Calculated properties

WTi2SnS8 (tungsten titanium tin sulfide) in C2/m, no. 12; MS2 (remark: doubtful: it includes the strain energy of another functional's geometry); formation energy -0.9 eV per atom
In3P2As in Cm; DFT-PBEsol; formation energy -0.2 eV per atom
ordered In0.5Ga0.5S0.5Se0.5 in P-6m2, no. 187; PBE+D3(BJ); formation energy -0.6 eV per atom
CoRh2O4 in Fd-3m; PBE+U; formation energy -1.2 eV per atom
LiCAF (LiCAF); DFT-PBEsol; formation energy -3.6 eV per atom
ScTaC2 (scandium tantalum carbide) in R-3m, no. 166; PET-OMAD-S (machine-learned potential); formation energy -0.8 eV per atom
Ba3TiO5 (barium titanium oxide) in I4/mcm, no. 140; DFT (LDA); formation energy -3.2 eV per atom
intermetallic TiMo in Cmmm, no. 65; DFT-PBEsol (remark: doubtful: it includes the strain energy of another functional's geometry); formation energy -0.1 eV per atom
Li2GaBC2 in P-6m2, no. 187; DFT-PBEsol (remark: doubtful); formation energy 0.3 eV per atom
NbRh6Ge6 (niobium rhodium germanide) in P6/mmm, no. 191; RPBE (remark: doubtful: it includes the strain energy of another functional's geometry); formation energy -0.3 eV per atom
ordered Co2Sn0.5Ge0.5 in P-6m2, no. 187; MACE-MPA-0 (machine-learned potential); formation energy 0.1 eV per atom
NaGa2 in I4/mmm; PW91; formation energy -0.1 eV per atom
PtNi5Al2 in R-3m; PET-OMat-S (machine-learned potential); formation energy -0.4 eV per atom
titanium nitride in P63/mmc, no. 194; DFT-PBE; formation energy -1.5 eV per atom; vs experimental value: TiN (Fm-3m): formation enthalpy = -334 kJ/mol
AuSbZr2O6 in P4/mmm, no. 123; DFT-PBE; formation energy -1.9 eV per atom
ZnPb2SiO5 in P3m1, no. 156; rev-vdW-DF2; formation energy -1.3 eV per atom
TaWMo2Si8 (tantalum tungsten molybdenum silicide) in I-4m2, no. 119; AM05; formation energy -0.6 eV per atom
ordered AlP0.8Sb0.1As0.1 in Pm, no. 6; DFT-PBE; formation energy -0.5 eV per atom
AuCu3-type ThSn3; DFT-r2SCAN; formation energy -0.4 eV per atom
LaEuO3 (lanthanum europium oxide) in P3m1, no. 156; MACE-MPA-0 (machine-learned potential); formation energy -3.2 eV per atom
intermetallic Co2CuAl in P3m1, no. 156; PET-OMat-S (machine-learned potential); formation energy 0.0 eV per atom
Ge2SbAlTe5 in P3m1; optB86b-vdW (remark: doubtful: it includes the strain energy of another functional's geometry); formation energy -0.2 eV per atom
intermetallic Ti2TaAl3 in P4/mmm, no. 123; DFT-PBEsol; formation energy -0.4 eV per atom
AlBNAs in R3m, no. 160; DFT (LDA); formation energy -0.8 eV per atom
InBiNF in P3m1; PET-MAD-S 1.6 (machine-learned potential) (remark: doubtful: it includes the strain energy of another functional's geometry); formation energy -0.8 eV per atom
TiBi2AlO6 (titanium bismuth aluminum oxide) in R3, no. 146; MACE-MPA-0 (machine-learned potential); formation energy -2.2 eV per atom
TiIrO3 (titanium iridium oxide) in R3c, no. 161; DFT (LDA); formation energy -2.0 eV per atom
CuSn2ZnO4 (copper tin zinc oxide) in I4mm, no. 107; PBE+D3(BJ); formation energy -1.0 eV per atom
Sb2S2Te in I4/mmm, no. 139; rSCAN (remark: doubtful: it includes the strain energy of another functional's geometry); formation energy 0.0 eV per atom
DyCoGe (dysprosium cobalt germanide) in Pnma, no. 62; DFT-PBE; formation energy -0.7 eV per atom
LiFeSO4 in Cmcm, no. 63; PBE+U; formation energy -1.6 eV per atom
Ge3Si2C3 in Amm2, no. 38; DFT-PBE; formation energy 0.7 eV per atom